Simulation summary

compound & symmetry & case & method & remark & result \\
\hline
Cu$_{7}$Sn & Fm-3m & neutral $\mathrm{Cu_{Sn}}$, supercell of 32 atoms & BLYP & - & density of states within about 0.4 eV of the Fermi energy 0.286 states/eV per atom \\
Sr$_{2}$MgAg(110) surface & P4/mmm & 8.3 Å thick film & HSE03+SOC & doubtful: it includes the strain energy of another functional's geometry & surface energy per unit area 0.45 J m⁻² \\
Cu$_{2}$ZnGeTe$_{4}$ & I-42m & $\mathrm{Nb_{Ge}}$, site fraction 1/5 & TASK & - & net spin magnetization integrated over the cell 1 μ_B; largest atomic spin magnetic moment 1.077 μ_B \\
BaLaSi$_{2}$(100) surface & Cmcm & 9.1 Å thick film & r²SCAN+rVV10 & doubtful: it includes the strain energy of another functional's geometry & surface energy per unit area 1.08 J m⁻² \\
Mn$_{2}$CoO$_{6}$ & - & $\mathrm{Fe_{Mn}}$ in a sheet, site fraction 1/8 & r²SCAN+rVV10 & - & net spin magnetization integrated over the cell 27 μ_B; largest atomic spin magnetic moment 2.671 μ_B \\
Al$_{2}$SbBi(110) surface & I-42d & 4.4 Å thick film & DFT-PBEsol & - & electron affinity χ 3.69 eV \\
Cd2HgZnS4 & Pmm2 & neutral Cd vacancy, 32-atom cell, from the pure elements & r²SCAN+SOC & doubtful: it includes the strain energy of another functional's geometry & E$_{f}$ 4.20 eV \\
Cd6SnO8 & Fm-3m & neutral Sn interstitial, 30-atom cell, from the pure elements & N12 & - & E$_{f}$ 1.35 eV \\
Rb$_{5}$NaO$_{2}$Te & P4/mmm & neutral $\mathrm{Te_{Na}}$, supercell of 36 atoms & DFT-PBEsol & - & calculated maximum gap around the Fermi energy 0.664 eV; calculated electronic gap between occupied and empty levels 0.000 eV \\
ZnGeO$_{3}$ ilmenite & - & $\mathrm{Cr_{Ge}}$, site fraction 1/8 & DFT-PBEsol & - & energy of substitution 0.04 eV \\
Co$_{5}$PdNi$_{6}$ & Cmmm & neutral $\mathrm{v_{Co}}$ (site 2 of 3), 36-site supercell, all Δμ = 0 relative to the elemental phases & PET-OMat-S (machine-learned potential) & - & E$_{f}$ 1.54 eV \\
CaGa2O4 & Fd-3m & neutral H interstitial, 28-atom cell & DFT (LDA) & doubtful: the cells may differ in a second way, such as a distortion that only some of them made, so their differences needn't come from the stated change & calculated maximum gap around the Fermi energy 2.284 eV; calculated electronic gap between occupied and empty levels 0.000 eV \\
Ni$_{6}$In$_{2}$C & Fm-3m & - & optB88-vdW & - & density of states within about 0.4 eV of the Fermi energy 0.523 states/eV per atom \\
Ir$_{3}$Rh(111) surface & Pm-3m & 13.2 Å thick film & DFT-HSE06 & - & calculated VBM–CBM gap 0.00 eV \\
HfPd4Al3 & R-3m & - & vdW-DF2 & doubtful: it includes the strain energy of another functional's geometry & E$_{form}$ -0.68 eV/atom \\
YCuSi & P-6m2 & - & vdW-DF-cx & - & density of states within about 0.4 eV of the Fermi energy 0.616 states/eV per atom \\